| Formula | Symmetry | Theory | Result |
|---|---|---|---|
| GeSi4H2Br | C2/m | r²SCAN+rVV10 | magnetic moment per atom 0.0 μ_B/atom |
| GdLuGaAlO6 | P21 | DFT-HSE06 | V/N 11 Å³/atom |